Simulation summary

formula	symmetry	system	functional	result
Mn3B4	Immm	(015) surface	r2SCAN meta-GGA	electron work function 4.6 eV
triclinic GaZr₂MoN₅ (gallium zirconium molybdenum nitride)	#1	-	r2SCAN meta-GGA	volume per atom 13 A^3/atom